First-principles data

Compound  Space group  experimental value  Theory  Result
Fe6PtPdNi2  P4mm  -  MACE-MPA-0 (machine-learned potential)  elastic stiffness constant C44 103.0 GPa; Hill-averaged Poisson ratio 0.341
scheelite-type CaMoO4  I41/a  C44 36.8 GPa (powellite, single crystal, 298 K), Poisson's ratio 0.29, longitudinal speed of sound 5.634 km/s (293 K, Hill average from single-crystal elastic constants), transverse speed of sound 3.06 km/s (293 K, Hill average from single-crystal elastic constants), Debye temperature 432.8 K (298 K, from elastic constants, Hill average from single-crystal elastic constants, ultrasonic pulse)  PET-OMat-S (machine-learned potential)  elastic stiffness constant C44 29.05 GPa; Hill-averaged Poisson ratio 0.309; polycrystalline longitudinal sound velocity 5.293 km s⁻¹; transverse sound velocity vt of the polycrystalline aggregate 2.784 km s⁻¹; Debye temperature from elastic constants 389.9 K
Rh3In3Ga  R-3m  -  MACE-MPA-0 (machine-learned potential)  elastic stiffness constant C44 37.95 GPa; Hill-averaged Poisson ratio 0.336
CsRbCd2As2  P4mm  -  MACE-MPA-0 (machine-learned potential)  elastic stiffness constant C44 9.06 GPa; Hill-averaged Poisson ratio 0.251; polycrystalline longitudinal sound velocity 2.489 km s⁻¹; transverse sound velocity vt of the polycrystalline aggregate 1.435 km s⁻¹; Debye temperature from elastic constants 148.0 K